Formula & System & Functional & Remark & Work function shift ΔΦ on coating (vacuum-level step, excluding band bending) [eV] \\
\hline
hydroxylated rutile SnO2(110), with 4.7 terminal OH and 4.7 bridging OH per nm² & ordered monolayer of the aminosilane C16H37NSi (O-H* + R-SiMe2(NMe2) → O-SiMe2R* + HNMe2, R = dodecyl), surface density 3.11 molecules per nm², 2 in each cell & BEEF-vdW on rev-vdW-DF2 geometries & this kind of calculation missed its lab check; sensitive to the slab's thickness; such changes were mostly too negative & -0.36 \\